DFT results

Ta2N (No. 162), P_i, P kicks out one N and occupies its site, PH3 and H2 partial pressures of 1 bar each, neglecting compound formation by r2SCAN (remark: not checked against measurements; the lowest interstitial has a host atom off its site, which may take a high barrier to reach; in the undisturbed crystal it would dissolve less, bind to vacancies more strongly and perhaps move faster) -> log10 of the solubility in P atoms per host atom (100 °C) -30.3, log10 of the solubility in P atoms per host atom (400 °C) -16.6, log10 of the solubility in P atoms per host atom (800 °C) -10.1
W (No. 223), P_i, PH3/H2 atmosphere at 1 bar per gas, in the absence of compound formation by r2SCAN+rVV10 on rescaled r2SCAN geometries (remark: not checked against measurements) -> log10 of the solubility in P atoms per host atom (100 °C) -51.0, log10 of the solubility in P atoms per host atom (400 °C) -28.1, log10 of the solubility in P atoms per host atom (800 °C) -17.4